First-principles data

polar orthorhombic HfO2 (Pca21, orthorhombic), Al–Ti defect pair (Al_Hf–Ti_Hf), charge 0, spin 1/2, about C1 symmetry, nucleus: O with 1 Al at 1.88 Å, 1 Hf at 2.23 Å and 1 Ti at 2.70 Å, with the most spin by r2SCAN on HSE06 geometries (remark: a lower, rearranged state exists; the electron may be partly the host's own) → e²qQ/h for ¹⁷O -10.9 MHz, net spin within the atom's Voronoi cell 0.684 electrons